DFT results

At the N12 level, neutral V_As in monoclinic RbNaCuAs in P21/m (32-atom supercell, elemental reference states) shows a formation energy E_f of 2.93 eV. At the HSE06 level, neutral V_In (site 1 of 2) in orthorhombic Zn3In2Ge3N8 in Cmm2 (32-atom supercell, elemental reference states) (remark: doubtful: it includes the strain energy of another functional's geometry) shows a formation energy E_f of 3.45 eV. According to r2SCAN, the tetragonal TiAgAl2(110) surface in P4mm (film thickness 6.3 Å) has an average nearest-neighbour interatomic distance of 2.707 Å, a slab thickness between the outermost nuclei of 4.494 Å and a min. internuclear distance of 2.680 Å. According to r2SCAN, Sn substituting for Sb (site 6 of 7) in In2Al6AsSb7 in P3m1 (1 in 28) (remark: doubtful: the moment doesn't fit the electron count, so bands are partly filled on this k-mesh) has a total spin moment ms of the cell of 0.556 μ_B and a maximum spin magnetic moment on a single atom of 0.059 μ_B. According to HISS, the (100) surface of Ir8Co in I4/mmm (4.0 Å film) has a density of states N(E) averaged over approximately EF ± 0.2 eV of 0.525 states/eV per atom, a spin polarisation in the vicinity of the Fermi level of 2.17 % and a maximum spin magnetic moment on a single atom of 2.436 μ_B. According to MACE-MPA-0+D3(BJ) (machine-learned potential), monoclinic Bi5SbTe4S5 in Cm has a Hill shear modulus of 15.15 GPa, an aggregate Young's modulus Y (VRH) of 39.64 GPa, an ω_max(Γ) of the simulation cell of 247.1 1/cm, a mixing energy relative to Bi5SbTe9 and Bi5SbS9 in the Cm structure of 24.51 meV/atom, a Poisson's ratio (Hill) of 0.308 and a speed of sound (longitudinal, polycrystalline) of 2.807 km/s. According to PBEsol, As_Sn in perovskite BaSnO3 (1/7 substitution) has a calculated energy gap between occupied and unoccupied states of 0.000 eV. At the PBEsol level, the monoclinic Pb3SSe2(010) surface in P21/m (film thickness 4.3 Å) shows a CBM depth below vacuum of 3.24 eV. According to r2SCAN, neutral V_Ti (site 3 of 4) in monoclinic ZrNbTi6Si8 in P2/m (32-atom supercell, elemental reference states) has a formation energy E_f of 1.72 eV. At the r2SCAN level, cubic TiF2 in Fm-3m shows a total magnetic moment per atom of 0.67 μB per atom. At the r2SCAN level, the tetragonal Y2CoAl4Ge2(101) surface in I4/mmm (film thickness 8.0 Å) shows a surface energy σ of 1.56 J m-2. According to r2SCAN, the (001) surface of ScTi3 in Pmmn (10.4 Å film) has a density of states N(E) averaged over approximately EF ± 0.2 eV of 1.417 states/eV per atom.